Calculated properties

When an O atom (in C3H11HfO6Ti; bonded to C, Ti and Hf) of the adsorbed product of the step Hf-O-H* + Ti(OMe)4 → Hf-O-Ti(OMe)3* + MeOH (earlier: HfCl4 binds at O-H and loses Cl as HCl, then H2O replaces the grafted group's Cl with OH, releasing HCl (three times)) on α-cristobalite SiO$_2$(101) surface with 4.9 single silanol groups per nm² (adsorption density 0.61 nm⁻²) is calculated with PBEsol ΔSCF on r2SCAN+rVV10 geometries (remark: its lab check passed, but had no case like this; the product may have lower forms), the core-level O 1s binding energy (from the vacuum level of the adsorbate-free surface, calibrated to one measured line) is 538.13 eV and the core-level O 1s binding-energy shift (relative to the substrate's own line) is 0.19 eV.